At the r2SCAN meta-GGA level, an In-on-Hf substitution (In_Hf) in ferroelectric orthorhombic HfO2 shows a unpaired electrons (charge +1) of 0.0, a unpaired electrons (charge 0) of 1 and a unpaired electrons (charge -1) of 0.0.
According to optB88-vdW//rev-vdW-DF2, the reaction Ru(acac)2(CO)2* → Ru(CH3C(O)CHC(CH2)O)(acac)(CO)2* + H* on Ru(0001) precovered with 15.7 Si per nm² (1.59 nm² cell, acac: acetylacetonate) (remark: the same calculation in rev-vdW-DF2 missed its lab check on clean surfaces' barriers; the search may have missed a lower arrangement of the layer; the barrier may be too low, as DFT didn't follow the whole path; it binds differently on the clean surface; the clean surface's cell may differ in width) has an energy of the transition state less that on the clean surface, both relative to the gas of 2.26 eV.
At the r2SCAN meta-GGA level, an In atom (bonded to 6 O; 3.13 Å from the defect) at interstitial H (charge +1; as a hydroxyl; nearest metals In at 2.7 Å, In at 2.7 Å, In at 2.8 Å, In at 3.0 Å and In at 3.1 Å) in amorphous In-Ga-Zn oxide (In:Ga:Zn = 4:1:1) (remark: not checked against measurements; a learned potential made the glass; the structure isn't a minimum in HSE06; includes a lasting rearrangement of the glass; without the cell's charged background, about 0.2 eV higher per unit of positive charge; with the core hole its sign may differ) shows an initial-state In 1s binding-energy shift (relative to its element's mean in the defect-free film) of 0.13 eV and an initial-state In 1s binding-energy shift (relative to the same atom without the defect) of -0.02 eV.
At the r2SCAN meta-GGA level, C bound to the Os vacancy in cubic AlOs [#221] (remark: not checked against measurements) shows a log10 of the vacancies per host atom needed to trap half of the C (100 °C) of -4.4, a log10 of the vacancies per host atom needed to trap half of the C (400 °C) of -2.8 and a log10 of the vacancies per host atom needed to trap half of the C (800 °C) of -2.1.
At the LAK on r2SCAN geometries level, an In atom (bonded to 6 O at 2.06 to 2.23 Å) in a-InGaZnO4 (cooling rate 3 K/ps) (quenched sample no. 2, free of defects) (remark: such values missed their lab check, which had only other elements; a learned potential made the glass; the sign means little, as η is near 1) shows a quadrupole coupling C_Q of ¹¹⁵In of -169 MHz.
According to r2SCAN+rVV10, Sm-substituted polar orthorhombic Hf0.5Zr0.5O2 with Sm on 6.25% of cation sites and 1.56% of the O sites vacant to compensate it (zero stress, one Hf15Zr15Sm2O63 SQS supercell, coherent switching path through the t-phase) (remark: this method missed its lab check; the tetragonal structure is distorted; real films switch at far lower fields) has an intrinsic coercive field from the path's steepest slope (forward) of 11.5 MV/cm and an intrinsic coercive field from the path's steepest slope (backward) of 7.5 MV/cm.
At the r2SCAN with HSE06 band edges level, the C interstitial (C_i) in α-Al2O3 [#167] (remark: a lower state may be missing) shows a highest stable charge of 4 e and a lowest stable charge of -2 e.
According to transition-state theory on r2SCAN+rVV10 (no better than guessing on published processes), the initial uptake of bis(ethylbenzene)molybdenum after the inhibitor (dimethylamino)trimethylsilane (100 Pa; a full layer wherever it stays) on pristine Mo(110) compared with an amorphous Si3N4 surface carrying 4.3 NH2 and 4.3 NH groups per nm² (under 10 Pa of precursor) (remark: this method missed its lab check on sticking probabilities; first steps on ideal surfaces, not a film's selectivity; one patch of a glass that a learned potential made; the slab has a lower form; this approach missed its lab check on selectivity; uptake on Mo(110) is rough; uptake on Si3N4 is rough) has a log10 of the uptake rate on Mo(110) over that on Si3N4 (150 °C) of 9.1, a log10 of the uptake rate on Mo(110) over that on Si3N4 (250 °C) of 7.5 and a log10 of the uptake rate on Mo(110) over that on Si3N4 (350 °C) of 6.5.
At the r2SCAN-D4//ωB97X-D3(BJ) level, the gas-phase electron-impact dissociative ionization Co(CO)3(NO) + e⁻ → CO⁺ + Co(CO)2(NO) + 2e⁻ (remark: not checked against measurements) shows a thermochemical threshold energy at 0 K of 15.76 eV.
According to transition-state theory on r2SCAN+rVV10, the reaction [C4H10N]* + HfCp(NMe2)3 → NMe2* + [C4H10N]Hf(C5H5)(NMe2)2 (HfCp(NMe2)3 = (cyclopentadienyl)tris(dimethylamido)hafnium) at a full inhibitor layer of butylamine (bound by BuNH2 → C4H10N* + ½ H2; 6.1 per nm²), less one molecule per cell, on clean (110) surface of tungsten (surface cell area 1.48 nm², p = 10 Pa) (remark: not checked against measurements; from a constrained structure, not a true saddle; the final products' energy is unknown; with estimated vibrations) has a log10 of the net rate per site in s⁻¹, ignoring competing reactions (150 °C) of -90.3, a log10 of the net rate per site in s⁻¹, ignoring competing reactions (250 °C) of -74.4 and a log10 of the net rate per site in s⁻¹, ignoring competing reactions (350 °C) of -63.6.
According to B3LYP-D4/C-PCM with no outer waters, [CoCl(H2O)5]2+ (solvent: water) (singlet octahedral complex) has a highest harmonic wavenumber of 3773 cm-1.
At the r2SCAN+rVV10 level, the ligand transfer F* + Hacac → acac* + HF, which hands acac to a top Zn atom (originally bonded to 4 F and 1 O) on fluorinated wurtzite ZnO(10-10), with 11.9 F per nm² (1.34 nm² cell) (remark: the surface is metastable, as it has a lower form) shows a zero-point correction to the activation barrier (from the adsorbed state) of -0.07 eV, a zero-point correction to the transition-state energy (relative to the separated reactants) of -0.05 eV, a zero-point correction to the adsorption energy before reaction of 0.02 eV and a zero-point correction to the reaction energy (from the separated reactants to the separated products) of -0.09 eV.
According to r2SCAN+rVV10 + transition-state theory with a kT/h prefactor, a Ga dangling bond (backed by three N) near the interface of Si3N4 on the polar faces of GaN (0.6 Å into the GaN from interface 1, the Ga face, (0001), of GaN against Si3N4, total charge 0, reaction: Ga• + H2 → Ga-H + H) (remark: one path at one site in one model; the released atom ends up bonded, not free; the H2 is bound to the site; not checked against measurements) has a log10 of the zero-point-corrected forward rate per second (at 125 °C) of 6.6, a log10 of the zero-point-corrected forward rate per second (at 400 °C) of 9.4, a log10 of the zero-point-corrected reverse rate per second (at 125 °C) of -0.4 and a log10 of the zero-point-corrected reverse rate per second (at 400 °C) of 5.3.
At the ωB97X-D3(BJ) level, gaseous MoO2Cl(NEt2)⁻ (doublet, anion of: chloro(diethylamido)dioxomolybdenum) shows a Hirshfeld spin population on the Cl atom of 0.07 and a Hirshfeld spin population on the diethylamido ligand of 0.07.
At the B2GP-PLYP-D3(BJ)//ωB97X-D3(BJ) level, the gas-phase dissociative ionization e⁻ + TiCpF2 → TiF2⁺ + Cp + 2 e⁻ (remark: not checked against measurements) shows a thermochemical threshold energy at 0 K of 12.10 eV.
According to PBEsol on HSE06 geometries, the Al-C pair (Al_Si–C_i) in 4H-SiC (4H polytype, charge 0, spin 1/2, on the quasi-cubic site of Si, about Cs symmetry, nucleus: Al with 5 C at 1.94 to 2.17 Å, part of the defect, 2.17 Å from the atom with the most spin) has a quadrupole coupling eQVzz/h of ²⁷Al of 17.8 MHz and a net spin on the atom (in its Voronoi cell) of 0.001 electrons.
According to HSE06-D3(BJ)//r2SCAN+rVV10, the reaction SiH3CH3(g) → SiH3* + CH3* (dissociative adsorption; SiH3 goes to the Ge atom and CH3 to the Si atom) at the two atoms of one dimer (bare Si and bare Ge) on H/Si(001)-(2×1), H-covered everywhere but the reaction site (cell cross-section 2.36 nm² parallel to the surface) (remark: r2SCAN+rVV10 missed its lab check on barriers) has an activation barrier (from the adsorbed state) of 1.35 eV, a transition-state energy (relative to the separated reactants) of 0.69 eV, a reverse barrier of 3.00 eV and an overall barrier (largest rise from any state to a later one) of 1.35 eV.
According to harmonic transition-state theory on rev-vdW-DF2, the reaction AlH2(N(CH3)3)* → AlH(N(CH3)3)* + H* on Al-terminated θ-CuAl2(001) (remark: this method missed its lab check on barriers; the surface itself rearranges) has a log10 of the forward rate constant in s⁻¹ (200 °C) of 7.8, a log10 of the forward rate constant in s⁻¹ (300 °C) of 8.8, a log10 of the forward rate constant in s⁻¹ (400 °C) of 9.5 and a log10 of the backward rate constant in s⁻¹ (300 °C, per site at unit coverages) of 10.6.
According to transition-state theory with Eckart tunneling on PBE0-D3(BJ)//ωB97X-D3(BJ), the reaction of PtCl2(CO)2 with HI to form PtClI(CO)2 and HCl in the gas phase (remark: the same calculation in ωB97M-V missed its lab check on rates) has a log10 of the rate constant in cm³ molecule⁻¹ s⁻¹ (100 °C, high-pressure limit) of -18.8, a log10 of the rate constant in cm³ molecule⁻¹ s⁻¹ (200 °C, high-pressure limit) of -17.6, a log10 of the rate constant in cm³ molecule⁻¹ s⁻¹ (300 °C, high-pressure limit) of -16.8 and a log10 of the rate constant in cm³ molecule⁻¹ s⁻¹ (400 °C, high-pressure limit) of -16.2.
According to HSE06 hybrid DFT, tetragonal InCuPt2 [#123] (at the r2SCAN equilibrium geometry) has a mean Fermi velocity of 10.4 ×10⁵ m/s.
At the r2SCAN + harmonic transition-state theory level, O vacancy in the vicinity of the a-Al2O3/a-HfO2 interface (0.9 Å into the amorphous HfO2 from interface 1, total charge 0, reaction: among the atoms of the O vacancy + H2, a step that breaks Hf-H, Hf-H and Al-H and forms Hf-H, Hf-H and Al-H) (remark: one path at one site in one model; a more direct path may be much lower; only H's modes are counted; no tunnelling; not checked against measurements) shows a kinetic isotope effect on the forward rate, hydrogen over deuterium (at 125 °C) of 0.7, a kinetic isotope effect on the forward rate, hydrogen over deuterium (at 400 °C) of 0.9, a kinetic isotope effect on the reverse rate, hydrogen over deuterium (at 125 °C) of 0.7 and a kinetic isotope effect on the reverse rate, hydrogen over deuterium (at 400 °C) of 0.9.
According to PBE0-D3(BJ)//ωB97X-D3(BJ), the gas-phase dissociative ionization e⁻ + InMe(hfac) → In(hfac) + CH3⁺ + 2 e⁻ (hfac: hexafluoroacetylacetonato) (remark: not checked against measurements) has a thermochemical threshold energy at 0 K of 10.67 eV.
According to harmonic transition-state theory on r2SCAN+rVV10//rev-vdW-DF2, scission of surface-bound SiF2N(CH3)2 into surface-bound N(CH3)2 and SiF2 on the Ni/Si termination of NiSi(111) (remark: the same calculation in rev-vdW-DF2 missed its lab check on barriers) has a log10 of the forward rate constant in s⁻¹ (200 °C) of 4.2, a log10 of the forward rate constant in s⁻¹ (300 °C) of 5.8, a log10 of the forward rate constant in s⁻¹ (400 °C) of 6.9 and a log10 of the backward rate constant in s⁻¹ (300 °C, per site at unit coverages) of 6.2.
At the transition-state theory on rev-vdW-DF2//r2SCAN+rVV10 level, the reaction [C4H7O]* + Mo(PhEt)2 → [C4H7O]Mo(PhEt)* + PhEt (Mo(PhEt)2 = bis(ethylbenzene)molybdenum) at a full inhibitor layer of butanal (bound by butanal → C4H7O* + ½ H2; 5.9 per nm²), less one molecule per cell, on clean (110) surface of molybdenum (surface cell area 1.54 nm², p = 10 Pa) (remark: not checked against measurements; from a constrained structure, not a true saddle; the true top may be higher; with estimated vibrations) shows a log10 of the net rate per site in s⁻¹, ignoring competing reactions (150 °C) of -33.9, a log10 of the net rate per site in s⁻¹, ignoring competing reactions (250 °C) of -27.9 and a log10 of the net rate per site in s⁻¹, ignoring competing reactions (350 °C) of -23.7.
At the r2SCAN meta-GGA level, a Zn atom (bonded to 4 O; 2.51 Å from the defect) at an O vacancy holding one H (charge -1; as H on metal; the missing O was bonded to 4 Zn; nearest metals Zn at 1.5 Å, Zn at 1.7 Å, In at 2.1 Å, Zn at 2.7 Å and Zn at 3.3 Å) in a-InGaZnO (In:Ga:Zn = 1:1:4) (remark: such values missed their lab check; a learned potential made the glass; it may ionize in a larger cell; metals trap two of the electrons, and in HSE06 such forms are almost never as stable as charge +1) shows a quadrupole coupling C_Q of ⁶⁷Zn of 21.8 MHz and a field-gradient asymmetry η of 0.84.
According to transition-state theory on r2SCAN+rVV10, the reaction SiPh(OMe)3 → SiPh(OMe)2* + OMe* (SiPh(OMe)3 = trimethoxy(phenyl)silane) on TiN(100) (clean surface) (surface cell area 1.16 nm², p = 10 Pa) (remark: this method missed its lab check on sticking probabilities; crowded by its periodic images; the product can fall back, so it assumes a further step that takes 1 s) has a log10 of the net rate per site in s⁻¹, ignoring competing reactions (150 °C) of -3.9, a log10 of the net rate per site in s⁻¹, ignoring competing reactions (250 °C) of -2.7, a log10 of the net rate per site in s⁻¹, ignoring competing reactions (350 °C) of -2.0 and a log10 of the net rate per site in s⁻¹, ignoring competing reactions (450 °C) of -3.1.
At the PBEsol on r2SCAN+rVV10 geometries level, a free-standing (010) film of 8 cation layers cut from polar orthorhombic (Pca21) ZrO2 (polar axis c, with 2 H2O taken up on each face per 27 Å² cell) (remark: not checked against measurements; sensitive to the arrangement of H) shows a magnitude of the difference between its faces' vacuum levels of 0.00 eV.
At the r2SCAN+rVV10 level, baddeleyite-type (P21/c) HfO2 with 12.5% Ta substitution and 3.12% charge-compensating vacancies, both as a share of cation sites (no applied stress, one SQS realization with cell contents Hf27Ta4O64) (remark: not checked against measurements) shows a mean optical permittivity of 4.66.
At the r2SCAN+rVV10 level, the reaction Si-N + NH3 → Si-NH2 + H-N of one molecule with one Si-N bond in amorphous SiOCN with 11 at.% H (Si40O40N18C10H14 model) (at one 1.8 Å bond picked for a low transition state, with the attacked Si bonded to 1 O, 2 N and 1 C, and the leaving N to 3 Si at angles of 111° and 131° to the bond, at the transition state) (remark: the glass is a bond-switching model) shows a distance from the attacked Si to the leaving N of 2.69 Å, a distance from the attacked Si to the molecule's N of 1.84 Å, a distance from the molecule's N to the transferred H of 1.03 Å and a distance from the leaving N to the transferred H of 2.03 Å.
At the optB88-vdW//rev-vdW-DF2 level, ScCl3* + Al* → ScCl2* + AlCl* on the Al/Sc-terminated Al3Sc(111) surface (remark: the same calculation in rev-vdW-DF2 missed its lab check) shows an activation barrier from the separately adsorbed reactants of 0.96 eV.
At the r2SCAN meta-GGA level, a Ga atom (neighbours O at 1.83, 1.87 and 1.95 Å; H at 1.53 Å; nearest metal Zn at 2.78 Å; 1.53 Å from the defect) at an O vacancy holding one H (charge -1; as H on metal; the missing O was bonded to 1 Ga and 2 Zn; nearest metals Zn at 1.6 Å, Ga at 1.6 Å, Zn at 2.2 Å, Zn at 2.6 Å and In at 3.3 Å) in a-InGaZnO (In:Ga:Zn = 2:1:1) (remark: such values missed their lab check; a learned potential made the glass; the structure isn't a minimum in HSE06; it may ionize in a larger cell; metals trap two of the electrons, and in HSE06 such forms are almost never as stable as charge +1; the sign means little, as η is near 1) shows a quadrupole coupling C_Q of ⁷¹Ga of 27.8 MHz and a field-gradient asymmetry η of 0.97.
According to LAK on r2SCAN geometries, an O atom (neighbours Ga at 1.90 Å (which has 5 O), Ga at 1.94 Å (5 O), Ga at 1.98 Å (5 O), Zn at 2.15 Å (5 O); 2.46 Å from the defect) at interstitial H (charge 0; as H on metal; nearest metals Zn at 1.8 Å, Ga at 2.6 Å, Ga at 2.7 Å, Ga at 2.9 Å and Zn at 3.1 Å) in amorphous In-Ga-Zn oxide (In:Ga:Zn = 2:3:1) (remark: a learned potential made the glass; this form is never the stable one in HSE06) has a net s spin on the atom (in its PAW sphere) of 0.005 electrons and a net p spin on the atom (in its PAW sphere) of 0.074 electrons.